Calculated properties

Crystal & Symmetry & System & Method & Remark & Result & experiment \\
\hline
Ca2Fe2O7 & Fd-3m & - & DFT-r2SCAN & - & formation energy -1.98 eV/atom & - \\
N4TiZr2 & P21/m, monoclinic & - & DFT-r2SCAN & - & volume 11.3 Å³/atom & - \\
GaNi5Ti6(001) slab & P-1, triclinic & - & DFT-r2SCAN & - & surface energy 1.91 J/m2 & - \\
IrMn3(112) slab & I4/mmm, tetragonal & - & DFT-r2SCAN & - & work function 4.65 eV & - \\
FeRhGa2 & I4/mmm & double counting: fixed, bands: r2scan, kelvin: 600 & r2SCAN+DMFT at 600 K with a fixed double counting, paramagnetic & - & paramagnet's gap by DMFT 0.0 eV; paramagnet's largest lasting local moment along one axis by DMFT 1.30 μB & - \\
H12Mg3Rh2 & R3m, rhombohedral & - & DFT-r2SCAN & - & formation energy -0.32 eV/atom & - \\
CmCoAl & Imma, orthorhombic & - & DFT-r2SCAN & - & density 10.36 g/cm³; energy above competing phases 76 meV/atom; cohesive energy 4.32 eV/atom; states at Fermi level 0.41 per eV per atom & - \\
AlCO4 & Pm, monoclinic & - & r2SCAN+rVV10 & the magnetic order is undecided & magnetic moment 0.08 μB/atom & - \\
NaFeO2 (sodium ferrite) & P31c, trigonal & - & DFT-r2SCAN & - & density 2.86 g/cm³; energy above competing phases 90 meV/atom; cohesive energy 4.56 eV/atom & NaFeO2 (phase not stated): density = 4.05 g/cm³ \\
La2Te5Yb2 & P-4m2, tetragonal & - & r2SCAN+rVV10 & the magnetic order is undecided & largest atomic moment 0.14 μB; magnetisation 0.01 T; size of the spin polarisation at Fermi level 90 % & - \\
CrIS & Pmmn, orthorhombic & - & DFT-HSE06 & - & calculated band gap 1.36 eV & - \\
O5RuV2 & Pc, monoclinic & - & r2SCAN+U & - & volume 10.4 Å³/atom & - \\